Within DD-r2SCAN, the nitrogen vacancy paired with a carbon-for-silicon substitution in beta-Si3N4 (on the N site with 3 Si neighbours at a mean 1.74 Å, net spin 0 μB at charge -1 and 1 μB at charge -2, in a metastable form at charge -2) (remark: such values missed their lab check) is found to have a vertical photoionisation energy for electron release from charge state -2 of 1.95 eV, a vertical emission energy for radiative hole capture at charge state -2 of 5.00 eV and a vertical optical ionization energy, hole to the valence band, initial charge state -1 of 6.93 eV.

Indium diffusing by the vacancy mechanism in orthorhombic ZrSi2 in No. 63 (on Si's site, paired with a vacancy of Si, axes c < a < b) was studied in optB86b-vdW on r2SCAN geometries (remark: the same calculation in r2SCAN missed its lab check), where its diffusion activation energy at constant vacancy concentration equals 1.02 eV.